{"formula": "molybdenum", "sg": "Im3̄m", "case": "randomly placed Mg atoms on Mo sites, defect-to-lattice-site ratio 6.0:100", "xc": "GGA-PBEsol", "shortest distance from Mg to the nearest Mg [Å]": 2.70, "shortest distance from Mg to the nearest Mo [Å]": 2.72, "shortest distance from Mo to the nearest Mo [Å]": 2.57}